Computed values

Task: estimate the DD-PBE0 on HSE06 geometries result for an Al atom occupying a Hf lattice site in m-HfO₂ (charge +1, spin 1, about C1 symmetry, nucleus: Hf with 7 O at 2.01 to 2.29 Å, 4.08 Å from the atom with the most spin) (remark: a lower, rearranged state exists; the isotropic part lacks core polarization).
Answer: isotropic hyperfine coupling constant of ¹⁷⁷Hf -9.86 MHz and dipolar ¹⁷⁷Hf hyperfine coupling constant T (A∥ = a_iso + 2T) 0.30 MHz